* ZnPSeS2, neutral point defect Se_{S} in a sheet, 30-atom supercell: PBEsol electron affinity 3.81 eV
* Cs2PdTe2 (Immm), (100) facet, 8.1 Å slab: r2SCAN+rVV10 electron affinity 2.32 eV
* YTaO4 (yttrium tantalate) (Pmn21), (100) facet, 10.6 Å slab: PBEsol (remark: doubtful: the cells may differ in a second way, such as a distortion that only some of them made, so their differences needn't come from the stated change) electron affinity 2.98 eV
* Sc2CS (P63/mmc), (11-20) surface, 5.1 Å film: rev-vdW-DF2 electron affinity 3.79 eV
* NiVO4 (C2/m), (001) facet, 18.0 Å slab: HSE06 (remark: doubtful) electron affinity 6.76 eV
* Cs2BaCd2Se4 (C2/m), (010) facet, 6.7 Å slab: HLE16 electron affinity 2.83 eV
* GeP (germanium phosphide) (R-3m), two-dimensional structure, 1-layer: rVV10 electron affinity 4.73 eV
* NaLi2LaP2 (P-3m1), (11-20) facet, 10.7 Å slab: HSE06 electron affinity 2.55 eV
* SrBiF5 (C2/c), (010) facet, 8.0 Å slab: PBEsol electron affinity 1.67 eV
* Fr2Na3Br5 (C2/m), (010) facet, 4.7 Å slab: HSE06 electron affinity 1.31 eV
* CoSI (C2/m), sheet, 1 layer: SCAN+rVV10 electron affinity 4.40 eV
* Al2O3 (Cmc21), (100) surface, 19.4 Å film: SCAN+rVV10 electron affinity 6.73 eV [measured: Al2O3 (phase not stated): electron affinity 1.35 eV]